Formula, Symmetry, Method, Remark, Result, expt.
Nb₂AlC MAX phase, P6₃/mmc, r²SCAN, -, highest phonon frequency 642 cm-1; mean phonon frequency 318 cm-1; Debye temperature of the mean phonon frequency 610 K; widest phonon gap 236 cm-1; zero point energy 59.1 meV/atom; isochoric specific heat at 298 K 0.358 J/(g K), "Debye temperature 577 K (211 MAX phase, from elastic constants)"
BaGe₇P₁₂, R3̄, r²SCAN, -, highest phonon frequency 446 cm-1; mean phonon frequency 243 cm-1; Debye temperature of the mean phonon frequency 466 K; widest phonon gap 34 cm-1; zero point energy 45.2 meV/atom; isochoric specific heat at 298 K 0.429 J/(g K), -
V₂(PO₄)₃, P1̄, r2SCAN+U, -, highest phonon frequency 1219 cm-1; highest longitudinal phonon frequency at gamma 1217 cm-1; mean phonon frequency 508 cm-1; Debye temperature of the mean phonon frequency 974 K; widest phonon gap 211 cm-1; zero point energy 94.5 meV/atom, -
HgS2O7, P21/c, r²SCAN, -, highest phonon frequency 1319 cm-1; highest longitudinal phonon frequency at gamma 1319 cm-1; mean phonon frequency 489 cm-1; Debye temperature of the mean phonon frequency 939 K; widest phonon gap 207 cm-1; zero point energy 91.0 meV/atom, -
Sc₇NCl₁₂, R3̄, r²SCAN, "has imaginary modes; may be too low, without LO-TO splitting", highest phonon frequency 485 cm-1, -
ordered Hg₀.₄Cd₀.₄Zn₀.₂Te, I4̄m2, r2SCAN+rVV10, -, highest phonon frequency 181 cm-1; highest longitudinal phonon frequency at gamma 181 cm-1, -
ordered Na₁.₅Li₀.₅PbO₃, C2/m, r²SCAN, -, highest phonon frequency 552 cm-1; highest longitudinal phonon frequency at gamma 552 cm-1; mean phonon frequency 279 cm-1; Debye temperature of the mean phonon frequency 535 K; widest phonon gap 0 cm-1; zero point energy 51.8 meV/atom, -
CaAl₂SiO₄(OH)₄, I4₁/a, r²SCAN, -, highest phonon frequency 3779 cm-1; highest longitudinal phonon frequency at gamma 3778 cm-1; mean phonon frequency 776 cm-1; Debye temperature of the mean phonon frequency 1488 K; widest phonon gap 2686 cm-1; zero point energy 144.3 meV/atom, -
NiGa₂GeO₆, C2/c, r2SCAN+U, -, highest phonon frequency 826 cm-1; highest longitudinal phonon frequency at gamma 826 cm-1; mean phonon frequency 402 cm-1; Debye temperature of the mean phonon frequency 771 K; widest phonon gap 32 cm-1; zero point energy 74.7 meV/atom, -
CsPrMo₂O₈, Pccm, r²SCAN, -, highest phonon frequency 970 cm-1, -
Ba5Al5Pb, P-6m2, r²SCAN, -, highest phonon frequency 309 cm-1; mean phonon frequency 129 cm-1; Debye temperature of the mean phonon frequency 247 K; widest phonon gap 44 cm-1; zero point energy 24.0 meV/atom; isochoric specific heat at 298 K 0.255 J/(g K), -
NiAsSe, P2₁3, r²SCAN, -, highest phonon frequency 246 cm-1; mean phonon frequency 179 cm-1; Debye temperature of the mean phonon frequency 343 K; widest phonon gap 0 cm-1; zero point energy 33.3 meV/atom; isochoric specific heat at 298 K 0.329 J/(g K), -